crystal & space group & case & functional & remark & result \\
\hline
TaMo₃S₈ & Imm2, no. 44 & ε_biax = -2.25% in the (010) plane & DFT-LDA & - & electronic DOS in a window of about ±0.4 eV centered on the Fermi energy 0.284 states/eV per atom \\
WNbSe₂Te₂ & P3m1, no. 156 & - & DFT-LDA & doubtful & electronic DOS in a window of about ±0.4 eV centered on the Fermi energy 0.489 states/eV per atom \\
Fe₃CoPt₃Ni₅ & Pmm2, no. 25 & - & PW91 & - & electronic DOS in a window of about ±0.4 eV centered on the Fermi energy 0.856 states/eV per atom; spin polarization near EF -47.96 %; maximum spin magnetic moment on a single atom 2.960 μB \\
Ti₂TaVSe₈ & Cmm2, no. 35 & - & PBE+U & - & electronic DOS in a window of about ±0.4 eV centered on the Fermi energy 0.359 states/eV per atom; spin polarization near EF 23.51 %; maximum spin magnetic moment on a single atom 1.857 μB \\
NbMoPt4Si6 & Pm & - & DFT (PBEsol) & - & electronic DOS in a window of about ±0.4 eV centered on the Fermi energy 0.220 states/eV per atom \\
TiReS₄ & P3̄m1, no. 164 & - & optB88-vdW & doubtful & electronic DOS in a window of about ±0.4 eV centered on the Fermi energy 0.528 states/eV per atom \\
Ga2Al4N3Sb3 & P3m1 & at 0.5 GPa & DFT-LDA & - & electronic DOS in a window of about ±0.4 eV centered on the Fermi energy 0.291 states/eV per atom \\
MgCo₆Si₆ & P6/mmm, no. 191 & - & DFT-LDA & - & electronic DOS in a window of about ±0.4 eV centered on the Fermi energy 0.511 states/eV per atom \\
LiMg14Sn & Amm2 & - & DFT (PBE) & - & electronic DOS in a window of about ±0.4 eV centered on the Fermi energy 0.394 states/eV per atom \\
MnCoNi₂ & Pmmm, no. 47 & - & DFT (PBEsol) & - & electronic DOS in a window of about ±0.4 eV centered on the Fermi energy 1.279 states/eV per atom; maximum spin magnetic moment on a single atom 2.844 μB \\
Ge₄TeS₃Se₄ & P3m1, no. 156 & - & DFT-LDA & - & electronic DOS in a window of about ±0.4 eV centered on the Fermi energy 0.296 states/eV per atom \\
In5Bi3 & I4/mcm & +1.5% uniaxial strain along [110] & DFT (PBE) & - & electronic DOS in a window of about ±0.4 eV centered on the Fermi energy 0.541 states/eV per atom; total energy per atom referenced to zero strain 0.554 meV/atom; σ (uniaxial, tension positive) 0.374 GPa \\
ZrNb₅CN₅ & P3m1, no. 156 & at 8 gigapascals & PW91 & - & electronic DOS in a window of about ±0.4 eV centered on the Fermi energy 0.410 states/eV per atom \\
Pd₂PtCo₃O₆ & C2/m, no. 12 & at 10 gigapascals & PW91 & - & electronic DOS in a window of about ±0.4 eV centered on the Fermi energy 0.316 states/eV per atom \\
VMn₃O₈ & R3̄m, no. 166 & ε = +2.25% along [112̄0], all other strain components zero & PBE+D3(BJ) & - & electronic DOS in a window of about ±0.4 eV centered on the Fermi energy 0.295 states/eV per atom; maximum spin magnetic moment on a single atom 2.915 μB; total energy per atom referenced to zero strain 4.922 meV/atom; σ (uniaxial, tension positive) 6.816 GPa \\
Ta3Ru2Rh2Co5 & Pmm2 & +3% biaxial strain in the (001) plane & DFT (PBE) & - & electronic DOS in a window of about ±0.4 eV centered on the Fermi energy 1.095 states/eV per atom; total energy per atom referenced to zero strain 22.75 meV/atom; average in-plane normal stress (+ tensile, − compressive) 8.699 GPa \\